Simulation summary

A Ga atom (neighbours O at 1.82, 1.84, 1.85 and 1.88 Å; nearest metal Zn at 2.91 Å; 4.97 Å from the defect) at an O vacancy holding two H (charge +1; as one H on metal and a hydroxyl; the missing O was bonded to 3 Ga; nearest metals Ga at 1.8 Å, Ga at 1.9 Å, Ga at 2.3 Å, Zn at 2.8 Å and Ga at 3.0 Å) in amorphous Ga-Zn oxide (Ga:Zn = 5:1) was studied in LAK on r²SCAN geometries (remark: a learned potential made the glass; this form is never the stable one in HSE06), where its net s spin on the atom (in its PAW sphere) equals 0.005 electrons, its net p spin on the atom (in its PAW sphere) equals 0.003 electrons and its net d spin on the atom (in its PAW sphere) equals 0.001 electrons. Within harmonic transition-state theory on optB88-vdW//rev-vdW-DF2, CH$_{3}$OH* + O* → CH$_{3}$O* + OH* on Ru(10-11) (remark: the same calculation in rev-vdW-DF2 missed its lab check on barriers) is found to have a log10 of the forward rate constant in s⁻¹ (200 °C, per site at unit coverages) of 10.3, a log10 of the forward rate constant in s⁻¹ (300 °C, per site at unit coverages) of 10.6, a log10 of the forward rate constant in s⁻¹ (400 °C, per site at unit coverages) of 10.8 and a log10 of the backward rate constant in s⁻¹ (300 °C, per site at unit coverages) of 8.0. Within r²SCAN+rVV10, the band of the Ga-O stretch of OH2 bonded to Ga (mixed with the torsion of OH bonded to Ga; 3 modes per cell) on GaN(0001) with H$_{2}$O on one quarter of the topmost Ga atoms and OH on all the others (cell area 1.0 nm²) (remark: the slab has an unscreened polarization field) is found to have a harmonic wavenumber of the band's lowest mode of 473 cm-1 and a harmonic wavenumber of the band's highest mode of 489 cm-1. an excess hydrogen atom in a-TaN (avg. over cells, lowest-energy site occupancy 1/2, equilibrium with H$_{2}$ (ideal gas)) was studied in PBEsol on rescaled r²SCAN geometries (remark: not checked against measurements; a learned potential made the glass), where its log10 of the gas pressure in bar (25 °C) equals -6.8, its log10 of the gas pressure in bar (100 °C) equals -4.1 and its log10 of the gas pressure in bar (400 °C) equals 0.9. Within CCSD(T)//ωB97X-D3(BJ), the gas-phase dissociative electron attachment e⁻ + ZrCpBr → ZrBr + Cp⁻ (remark: not checked against measurements; a ground state's spin is unsure) is found to have a thermochemical threshold energy at 0 K of 3.43 eV. Within r²SCAN+rVV10, the reaction Zr-O + H2O → Zr-OH + H-O of one molecule with one Zr-O bond in vitreous ZrSiO$_{4}$ (for cleavage of one 2.02 Å bond chosen for its low final-state energy, with attack on Zr bound to 6 O and the leaving O bridging 3 Zr at 92° and 159° to the cleaved bond) (remark: barely checked against measurements; a learned potential made the glass; other bonds change too; probably about 0.2 eV too low, to judge by coupled cluster on molecules; the search is unsure in glasses with a metal; includes the molecule's move from another atom, where it may react more easily; the attacked bond doesn't fully break; a higher saddle may lie on the way) is found to have an activation barrier (from the molecule's lowest state beside the bond) of 1.84 eV. Sb-doped Ge (Fd-3m, 3.4×10²⁰ cm⁻³, 0.781 at.% substitutional Sb) (periodic dopants in charge state q = 0, undoped lattice parameters from r2SCAN, w/o SOC, CB edge taken as E$_{c}$(L)) was studied in HSE06 on r²SCAN geometries (remark: this method missed its lab check; the sampled k-points may miss some valleys), where its rise of the absorption edge (undoped host with as many electrons in jellium) equals 0.345 eV, its optical effective mass (undoped host with as many electrons in jellium) equals 0.145 m_e and its unscreened plasma energy (undoped host with as many electrons in jellium) equals 1.80 eV. Within DFT-r2SCAN, a Ga atom (bonded to 4 O; 3.90 Å from the defect) at interstitial H (charge -1; as H on metal; nearest metals Zn at 1.7 Å, In at 1.8 Å, In at 2.7 Å, Zn at 3.3 Å and In at 3.4 Å) in amorphous oxide with a metal composition of In:Ga:Zn = 1:3:6 (remark: not checked against measurements; a learned potential made the glass; usually not the lowest form at this charge; without the cell's charged background, about 0.2 eV higher per unit of positive charge; with the core hole its sign may differ) is found to have an initial-state Ga 1s binding-energy shift (relative to its element's mean in the defect-free film) of 0.05 eV and an initial-state Ga 1s binding-energy shift (relative to the same atom without the defect) of -0.07 eV. Within B2GP-PLYP-D3(BJ)//ωB97X-D3(BJ), gas-phase dissociative attachment (e + GaCl(OH)$_{2}$ → OH + GaCl(OH)⁻) (remark: not checked against measurements) is found to have a thermochemical threshold energy at 0 K of 1.66 eV. Substitutional Ag on the Zr site in ZrN [Fm-3m, #225] was studied in DFT-r2SCAN (remark: not checked against measurements), where its solution energy (against bulk Ag and bulk Zr) equals 4.82 eV. Within rev-vdW-DF2, the reaction AlH(dmap)* → AlH* + dmap* on Al/Ni-terminated NiAl(110) (dmap: 1-dimethylamino-2-propoxide) is found to have a Al-N distance in the transition state (breaking bond) of 3.39 Å, a magnitude of the transition state's imaginary frequency (rigid slab) of 43 cm-1, a net Bader charge on the adsorbate in the transition state of -0.03 e and a zero-point correction to the forward barrier of -0.08 eV. A surface Si atom (bonded to 2 O and C; 1.8 Å below the adsorbate-free surface's top heavy atom) beside reacted atomic H (turned into CH4 (with CH3 from the slab, with no bond to the surface)) on amorphous SiO$_{2}$ with 4.1 Si-CH$_{3}$ groups/nm² (adsorbate coverage of 0.69 per nm²) was studied in HSE06 ΔSCF on r²SCAN+rVV10 geometries (remark: its lab check passed, but had no case like this; one small patch, and a learned potential made the glass; other products may be lower), where its core-level Si 2p3/2 binding energy (from the vacuum level of the adsorbate-free surface, calibrated to one measured line) equals 106.93 eV and its core-level Si 2p3/2 binding-energy shift (relative to the substrate's own line) equals -1.17 eV.